DFT results

[DFT (r2SCAN)] Ni2Al3 in P-3m1, F trapped at a vacancy of Al, the lowest of the inequivalent Al sites, F next to 2 Al, one Ni atom moved from its own site to a site of Al: shortest F-Al interatomic distance = 1.77 Å, distance from F to the nearest ideal Ni lattice site (vacant) = 1.10 Å